First-principles data

With r²SCAN+rVV10, we obtain for Cs2TcI2Br4 (I4/mmm) a number of 4p electrons per bromine atom in filled states of 5.4 and a barycentre of the filled part of the Br 4p band referenced to the valence band edge Ev of -2.03 eV. Calculations on YRh3 (P63/mmc, no. 194) with r²SCAN yield a number of 4d electrons per yttrium atom in filled states of 1.9, an occupied Y 4d band centre relative to EF of -2.45 eV, a number of 4d electrons per rhodium atom in filled states of 8.2 and an occupied Rh 4d band centre relative to EF of -2.60 eV. With r²SCAN, we obtain for Y8GaSe4S3 (R-3m, no. 166) a number of 4d electrons per yttrium atom in filled states of 2.1, a number of 4s electrons per gallium atom in filled states of 1.1, an occupied Ga 4s band centre relative to EF of -6.39 eV, a number of 4p electrons per gallium atom in filled states of 2.6, an occupied Ga 4p band centre relative to EF of -1.43 eV and a number of 4p electrons per selenium atom in filled states of 4.7. With r²SCAN, we obtain for SrRu2O6 (P-31m, no. 162) a number of 4d electrons per ruthenium atom in filled states of 5.6, a barycentre of the filled part of the Ru 4d band referenced to the valence band edge Ev of -4.25 eV, a number of 2p electrons per oxygen atom in filled states of 4.9 and a barycentre of the filled part of the O 2p band referenced to the valence band edge Ev of -3.43 eV.